Calculated properties

InGaZnO4 in a low-density amorphous state at 4.75 g/cm³, In atom (with a share of the trapped electrons; neighbours O at 2.08, 2.19 and 2.24 Å; nearest metal Zn at 2.59 Å; 1.79 Å from the defect) at an O vacancy (charge 0; the missing O was bonded to 2 In and 1 Zn; nearest metals In at 1.8 Å, Zn at 2.2 Å, In at 2.5 Å, Ga at 3.3 Å and In at 3.6 Å)
functional: LAK ΔSCF on r²SCAN geometries
remark: not checked against measurements; a learned potential made the glass; includes a lasting rearrangement of the glass
core-level In 3d binding-energy shift (relative to its element's mean in the defect-free film): -0.10 eV